Calculated properties

## Hf<sub>2</sub>ZrIrAu<sub>2</sub>Al<sub>3</sub> in Amm2
r2SCAN results
principal EFG component V<sub>zz</sub> at the Hf site: -10.6 ×10²¹ V/m²
asymmetry parameter of the electric field gradient at Hf: 0.39
abs(C<sub>Q</sub>) for Hf: 861 MHz
highest-frequency Hf NQR line: 182 MHz
principal EFG component V<sub>zz</sub> at the Zr site: -4.73 ×10²¹ V/m²
asymmetry parameter of the electric field gradient at Zr: 0.63